Within r²SCAN+rVV10, amorphous Si42Te31Ge27 (remark: a learned potential made the glass) is found to have a constant-volume specific heat (harmonic approximation, 500 K) of 0.337 J/g·K and a constant-volume specific heat (harmonic approximation, 600 K) of 0.342 J/g·K.
amorphous Co64B27P9 was studied in DFT (r2SCAN) (remark: a learned potential made the glass), where its constant-volume specific heat (harmonic approximation, 500 K) equals 0.532 J/g·K and its constant-volume specific heat (harmonic approximation, 600 K) equals 0.544 J/g·K.
Within r²SCAN+rVV10, amorphous La2O3-Al2O3 (molar ratio 89:11) (remark: a learned potential made the glass) is found to have a constant-volume specific heat (harmonic approximation, 500 K) of 0.386 J/g·K and a constant-volume specific heat (harmonic approximation, 600 K) of 0.394 J/g·K.
Within r²SCAN+rVV10, amorphous Si0.39Y0.36Al0.25O1.23N0.31 (remark: a learned potential made the glass) is found to have a constant-volume specific heat (harmonic approximation, 500 K) of 0.718 J/g·K and a constant-volume specific heat (harmonic approximation, 600 K) of 0.754 J/g·K.
Within r²SCAN+rVV10, amorphous Te76As10Se8In6 (remark: a learned potential made the glass) is found to have a constant-volume specific heat (harmonic approximation, 100 K) of 0.176 J/g·K, a constant-volume specific heat (harmonic approximation, 150 K) of 0.194 J/g·K, a constant-volume specific heat (harmonic approximation, 200 K) of 0.201 J/g·K, a constant-volume specific heat (harmonic approximation, 250 K) of 0.205 J/g·K, a constant-volume specific heat (harmonic approximation, 300 K) of 0.207 J/g·K and a constant-volume specific heat (harmonic approximation, 400 K) of 0.209 J/g·K.
Within r²SCAN+rVV10, amorphous Si94La6 oxynitride with 35% N (remark: a learned potential made the glass) is found to have a constant-volume specific heat (harmonic approximation, 500 K) of 0.870 J/g·K and a constant-volume specific heat (harmonic approximation, 600 K) of 0.929 J/g·K.
amorphous Si65B26Al9 oxide was studied in r²SCAN+rVV10 (remark: a learned potential made the glass), where its constant-volume specific heat (harmonic approximation, 500 K) equals 1.02 J/g·K and its constant-volume specific heat (harmonic approximation, 600 K) equals 1.10 J/g·K.
Within r²SCAN+rVV10, amorphous Al2O3-La2O3 (molar ratio 78:22) (remark: a learned potential made the glass) is found to have a constant-volume specific heat (harmonic approximation, 100 K) of 0.201 J/g·K, a constant-volume specific heat (harmonic approximation, 150 K) of 0.320 J/g·K, a constant-volume specific heat (harmonic approximation, 200 K) of 0.420 J/g·K, a constant-volume specific heat (harmonic approximation, 250 K) of 0.501 J/g·K, a constant-volume specific heat (harmonic approximation, 300 K) of 0.564 J/g·K and a constant-volume specific heat (harmonic approximation, 400 K) of 0.651 J/g·K.
amorphous Si0.76B0.24O0.94N0.63 was studied in r²SCAN+rVV10 (remark: a learned potential made the glass), where its constant-volume specific heat (harmonic approximation, 100 K) equals 0.223 J/g·K, its constant-volume specific heat (harmonic approximation, 150 K) equals 0.376 J/g·K, its constant-volume specific heat (harmonic approximation, 200 K) equals 0.514 J/g·K, its constant-volume specific heat (harmonic approximation, 250 K) equals 0.635 J/g·K, its constant-volume specific heat (harmonic approximation, 300 K) equals 0.739 J/g·K and its constant-volume specific heat (harmonic approximation, 400 K) equals 0.900 J/g·K.
Within r²SCAN+rVV10, amorphous SiO2-La2O3-B2O3 (molar ratio 75:13.1:11.9) (remark: a learned potential made the glass) is found to have a constant-volume specific heat (harmonic approximation, 500 K) of 0.723 J/g·K and a constant-volume specific heat (harmonic approximation, 600 K) of 0.767 J/g·K.
Within r²SCAN+rVV10, amorphous Hf46La39Zr15 oxide (remark: a learned potential made the glass) is found to have a constant-volume specific heat (harmonic approximation, 500 K) of 0.356 J/g·K and a constant-volume specific heat (harmonic approximation, 600 K) of 0.366 J/g·K.
amorphous Ti39Al30W25Ta6 was studied in DFT (r2SCAN) (remark: a learned potential made the glass; some cells are partly ordered), where its constant-volume specific heat (harmonic approximation, 500 K) equals 0.288 J/g·K and its constant-volume specific heat (harmonic approximation, 600 K) equals 0.291 J/g·K.
amorphous Si0.66B0.34O1.49N0.22 was studied in r²SCAN+rVV10 (remark: a learned potential made the glass; the cells have voids), where its constant-volume specific heat (harmonic approximation, 100 K) equals 0.259 J/g·K, its constant-volume specific heat (harmonic approximation, 150 K) equals 0.412 J/g·K, its constant-volume specific heat (harmonic approximation, 200 K) equals 0.546 J/g·K, its constant-volume specific heat (harmonic approximation, 250 K) equals 0.663 J/g·K, its constant-volume specific heat (harmonic approximation, 300 K) equals 0.763 J/g·K and its constant-volume specific heat (harmonic approximation, 400 K) equals 0.922 J/g·K.
amorphous Co69Y24B7 was studied in DFT (r2SCAN) (remark: a learned potential made the glass), where its constant-volume specific heat (harmonic approximation, 500 K) equals 0.386 J/g·K and its constant-volume specific heat (harmonic approximation, 600 K) equals 0.389 J/g·K.
amorphous SiO2-B2O3 (molar ratio 81:19) was studied in r²SCAN+rVV10 (remark: a learned potential made the glass), where its constant-volume specific heat (harmonic approximation, 100 K) equals 0.279 J/g·K, its constant-volume specific heat (harmonic approximation, 150 K) equals 0.429 J/g·K, its constant-volume specific heat (harmonic approximation, 200 K) equals 0.558 J/g·K, its constant-volume specific heat (harmonic approximation, 250 K) equals 0.670 J/g·K, its constant-volume specific heat (harmonic approximation, 300 K) equals 0.767 J/g·K and its constant-volume specific heat (harmonic approximation, 400 K) equals 0.920 J/g·K.
Within r²SCAN+rVV10, amorphous B52C48 (2.981 g/cm3) (remark: a learned potential made the glass; the glass is under strong stress) is found to have a constant-volume specific heat (harmonic approximation, 100 K) of 0.105 J/g·K, a constant-volume specific heat (harmonic approximation, 150 K) of 0.271 J/g·K, a constant-volume specific heat (harmonic approximation, 200 K) of 0.474 J/g·K, a constant-volume specific heat (harmonic approximation, 250 K) of 0.682 J/g·K, a constant-volume specific heat (harmonic approximation, 300 K) of 0.879 J/g·K and a constant-volume specific heat (harmonic approximation, 400 K) of 1.21 J/g·K.
Within r²SCAN+rVV10, amorphous La2O3-SiO2-HfO2-Al2O3 (molar ratio 47:34.8:13.6:4.5) (remark: a learned potential made the glass) is found to have a constant-volume specific heat (harmonic approximation, 100 K) of 0.177 J/g·K, a constant-volume specific heat (harmonic approximation, 150 K) of 0.250 J/g·K, a constant-volume specific heat (harmonic approximation, 200 K) of 0.303 J/g·K, a constant-volume specific heat (harmonic approximation, 250 K) of 0.342 J/g·K, a constant-volume specific heat (harmonic approximation, 300 K) of 0.371 J/g·K and a constant-volume specific heat (harmonic approximation, 400 K) of 0.409 J/g·K.
amorphous Al0.55Si0.45O1.07N0.44 was studied in r²SCAN+rVV10 (remark: a learned potential made the glass), where its constant-volume specific heat (harmonic approximation, 500 K) equals 0.988 J/g·K and its constant-volume specific heat (harmonic approximation, 600 K) equals 1.05 J/g·K.
Within DFT (r2SCAN), amorphous Fe67B33 (remark: a learned potential made the glass) is found to have a constant-volume specific heat (harmonic approximation, 500 K) of 0.561 J/g·K and a constant-volume specific heat (harmonic approximation, 600 K) of 0.574 J/g·K.
amorphous Si0.52Y0.21Mg0.17Al0.1O1.22N0.3 was studied in r²SCAN+rVV10 (remark: a learned potential made the glass), where its constant-volume specific heat (harmonic approximation, 500 K) equals 0.812 J/g·K and its constant-volume specific heat (harmonic approximation, 600 K) equals 0.856 J/g·K.
Within r²SCAN+rVV10, amorphous Y2O3-ZrO2-HfO2 (molar ratio 27.4:54.8:17.8) (remark: a learned potential made the glass) is found to have a constant-volume specific heat (harmonic approximation, 500 K) of 0.480 J/g·K and a constant-volume specific heat (harmonic approximation, 600 K) of 0.494 J/g·K.
Within r²SCAN+rVV10, amorphous Sb36Te26Ge24S14 (remark: a learned potential made the glass) is found to have a constant-volume specific heat (harmonic approximation, 500 K) of 0.248 J/g·K and a constant-volume specific heat (harmonic approximation, 600 K) of 0.249 J/g·K.
Within DFT (r2SCAN), amorphous Mo52W25Ni14Co9 (remark: a learned potential made the glass; some cells are partly ordered) is found to have a constant-volume specific heat (harmonic approximation, 100 K) of 0.146 J/g·K, a constant-volume specific heat (harmonic approximation, 150 K) of 0.183 J/g·K, a constant-volume specific heat (harmonic approximation, 200 K) of 0.200 J/g·K, a constant-volume specific heat (harmonic approximation, 250 K) of 0.209 J/g·K, a constant-volume specific heat (harmonic approximation, 300 K) of 0.214 J/g·K and a constant-volume specific heat (harmonic approximation, 400 K) of 0.220 J/g·K.
Within r²SCAN+rVV10, amorphous Al2O3-TiO2 (molar ratio 78.6:21.4) (remark: a learned potential made the glass) is found to have a constant-volume specific heat (harmonic approximation, 500 K) of 0.980 J/g·K and a constant-volume specific heat (harmonic approximation, 600 K) of 1.03 J/g·K.